Simulation summary

| Crystal | Method | Thermal ionization energy of the first trapped electron [eV] | Defect relaxation energy for the first captured electron [eV] | U (correlation energy) [eV] | BE [eV] |
|---|---|---|---|---|---|
| threefold vacancy beside Sn in HfO2 at Δμ(O) = −1 eV | VASP (PBEsol, Makov-Payne) | 1.80 | 1.35 | -0.512 | 0.393 |